When Mg$_{2}$CdSc$_{6}$In$_{3}$ (space group C2/m) is calculated with r2SCAN meta-GGA (remark: doubtful: the cell and its end members may not have kept one structure), the energy of mixing ΔE$_{mix}$ (reference states: MgSc$_{2}$In and CdSc$_{2}$In, both in space group P4/mmm) is 5.239 meV atom⁻¹.